Simulation summary

tetragonal Pd2Ge (space group P4/nmm, tetragonal) by r2SCAN => mean Bader basin volume (Pd) 16.4 Å³, mean Bader basin volume (Ge) 13.6 Å³
monoclinic Au2CuAl (space group Cm, monoclinic) by r2SCAN => volume 15.2 Å³/atom
orthorhombic Sc4SnGeC (space group Cmcm, orthorhombic) by r2SCAN => reflectance (450 nm) 42 %, reflectance (550 nm) 48 %, reflectance (633 nm) 50 %, reflectance (650 nm) 50 %
rhombohedral Ca3Ag8Sn (space group R3m, rhombohedral), recoil-free γ-ray resonance absorption by tin-119 by r2SCAN => isomer shift against CaSnO3 or SnO2 (Sn) 2.24 mm/s, quadrupole splitting (Sn) -0.02 mm/s, field gradient Vzz (Sn) 0.22 ×10²¹ V/m², field gradient's asymmetry (Sn) 0.00
cubic Cs2KRhF6 (space group Fm-3m, cubic) by r2SCAN => computed least direct gap 2.75 eV
C10H10Br6N2O2U (space group P-1) by r2SCAN+rVV10 => hole mass (at 17° from [111]) 7.4 m_e, hole mass (at 19° from b) 13 m_e, hole mass (at 17° from [11−1]) 19 m_e
triclinic Sr6MnIn(BO3)6 (space group P-1, triclinic) by r2SCAN+U => site moments (Mn) 3.39 μB
orthorhombic K2Ag2GeS4 (space group Fddd, orthorhombic) by HSE06 => computed least direct gap 2.80 eV, computed band gap with spin-orbit coupling 2.79 eV